Calculated properties

Crystal; Case; Theory; Remark; ¹⁷O QCC (C_Q) [MHz]
low-density amorphous InGaZnO4 (5.53 g/cm³); O atom (bonded to 1 In and 2 Ga at 1.84 to 2.18 Å) (the higher in coupling of 2 such), defect-free, quenched sample 4; LAK on r2SCAN geometries; "such values missed their lab check; a learned potential made the glass"; 5.26